Computed values

Compound & Space group & System & Functional & Remark & Electron affinity χ [eV] \\
\hline
K2HgTe2 & C2/m & (010) surface, 10.6 Å film & HSE06 & - & 2.66 \\
PbClI (100) surface & P4/nmm & 14.2 Å film & HISS+SOC & - & 4.19 \\
Rb2CdCl2Br2 & I4/mmm & (100) surface, 10.4 Å film & r2SCAN+D4 & - & 2.87 \\
HfZrSn2S8 & I-4m2 & (100) surface, 8.3 Å film & PBEsol & - & 5.54 \\
AlGa₄N₂P₃ (11-20) surface & R3m & 5.4 Å film & SCAN+rVV10 & - & 4.45 \\
barium silicide (Ba₂Si) & Pnma & (010) surface, 7.9 Å film & WC & - & 0.86 \\
ordered Mg₀.₂₅Cd₀.₇₅S₀.₇₅Se₀.₂₅ (11-20) surface & P3m1 & 4.1 Å film & LDA & - & 3.86 \\
strontium palladium telluride (SrPdTe) & I4₁md & (110) surface, 4.7 Å film & r2SCAN+rVV10 & - & 3.18 \\
cesium copper antimonide (Cs₅CuSb₂) & R-3m & (11-20) surface, 15.9 Å film & PBEsol & - & 1.80 \\
magnesium vanadium oxide (MgVO₃) & Cmcm & (110) surface, 9.3 Å film & PBEsol & - & 3.45 \\
indium gallium aluminum phosphide (InGaAlP₃) & Cmc2₁ & (110) surface, 3.9 Å film & r2SCAN & - & 3.34 \\
cesium vanadium chloride (CsVCl₆) & C2/m & (010) surface, 17.2 Å film & HSE03 & - & 6.14 \\
GaSF & R3m & ultrathin sheet, 2 layers & r2SCAN+D3(BJ) & doubtful & 3.25 \\
magnesium beryllium selenide (MgBeSe₂) & P3m1 & (11-20) surface, 11.6 Å film & PBE0@PBE & - & 2.16 \\
YBa₂O₃F (100) surface & P4/nmm & 10.8 Å film & HSE12s & - & 1.00 \\
Ga₂BN₂P (100) surface & Imm2 & 9.6 Å film & HSE06 & - & 3.32 \\
B₄PAs₂Sb (11-20) surface & R3m & 8.5 Å film & LDA & - & 4.88 \\
ordered GaP₀.₄Sb₀.₆ (11-20) surface & R3m & 6.2 Å film & PBEsol & - & 4.79 \\
MnCd₄S₄Se (100) surface & I-4 & 4.6 Å film & PBEsol & - & 4.88 \\
WSSe & - & ultrathin sheet & PBEsol & - & 3.68 \\
CdZn4SSe4 & I-4m2 & (100) surface, 8.0 Å film & r2SCAN & - & 3.75 \\
MnSr₂O₃Cl (100) surface & P4/nmm & 9.6 Å film & HSE06 & doubtful & 3.22 \\
indium mercury telluride (In₆HgTe₄) & P-1 & (110) surface, 8.1 Å film & HSE12 & doubtful: this k-mesh is coarse for a metal & 3.88 \\
Mg6SSe5 & C2/m & (010) surface, 17.2 Å film & SCAN & - & 3.48 \\